Task: estimate the DFT (LDA) result for Hg2In3GaSe8 (C2) (remark: doubtful: it includes the strain energy of another functional's geometry).
Answer: formation energy per atom -0.4 eV/atom

Q: What does WC give for ZnHfO3 (R3c)?
A: The formation energy per atom is -2.6 eV/atom.